DFT results

Crystal  Functional  Remark  Gibbs adsorption energy within the harmonic approximation at 200 °C and 10 Pa [eV]  Gibbs adsorption energy within the harmonic approximation at 300 °C and 10 Pa [eV]  Gibbs adsorption energy within the harmonic approximation at 400 °C and 10 Pa [eV]
SiCl3N(CH3)2 adsorbed on Si-terminated PtSi(011) (axes b < a < c)  rev-vdW-DF2  this method missed its lab check on binding energies  0.58  0.88  1.17